crystal & symmetry & method & result \\
\hline
ZnAu2F8 & C2/m & r2SCAN+rVV10 & density 6.87 g/cm³ \\
Na2Pu2TiSe6 & C2/m & r2SCAN+rVV10 & mean Bader charge (Na) 0.86 e; mean Bader charge (Pu) 1.71 e; mean Bader charge (Ti) 1.77 e; mean Bader charge (Se) -1.15 e \\
Cr1 O6 Pb3 & Cmc2$_{1}$, no. 36 & r2SCAN+rVV10 & field gradient Vzz (Cr) -1.24 ×10²¹ V/m²; field gradient's asymmetry (Cr) 0.38; quadrupole coupling size (Cr) 4.49 MHz; highest NQR line (Cr) 2.30 MHz \\
Hf3Zr3VBi2 & P-62m & r2SCAN meta-GGA & largest spin moment within a sphere 1.19 μB \\
Al2 Ir2 Mn3 Ti1 & P$\bar{4}$m2, no. 115 & r2SCAN meta-GGA & resistivity times mean free path along worst axis 135 ×10⁻¹⁶ Ω m² \\
TlRu(HF2)F4 & P1 & r2SCAN shifted to the HSE06 gap & refractive index at long wavelengths 1.67; electronic permittivity 2.78; refractive index at 589 nm 1.70; birefringence at long wavelengths 0.133; birefringence at 589 nm 0.150; onset of direct absorption at 1 per μm 3.64 eV \\
C$_{14}$H$_{11}$NO$_{2}$ & P$\bar{1}$, no. 2 & r2SCAN+rVV10 & field gradient Vzz (N) -9.55 ×10²¹ V/m²; field gradient's asymmetry (N) 0.30; quadrupole coupling size (N) 4.72 MHz; highest NQR line (N) 3.90 MHz \\
CsBeI3 & C2/m & HSE06 hybrid DFT & calculated least direct gap 5.11 eV; calculated band gap with spin-orbit coupling 4.84 eV; calculated least direct gap with spin-orbit coupling 4.84 eV \\